DFT results

arsenopyrite-type FeAsTe, -2% uniaxial strain along [010]
functional: PET-OMat-S (machine-learned potential)
remark: without LO-TO splitting
top optical phonon: 322 cm-1

Ta₂Al (P6₃/mmc, #194)
functional: HSEsol+SOC
remark: without LO-TO splitting
top optical phonon: 370 cm-1

TiAgCuSn (F-43m)
functional: PET-OMat-S (machine-learned potential)
remark: without LO-TO splitting
top optical phonon: 162 cm-1

SnCGeSi₅ (Pmm2, #25), +2.25% shear strain between [001] and [010]
functional: HSE06 hybrid DFT
remark: without LO-TO splitting
top optical phonon: 692 cm-1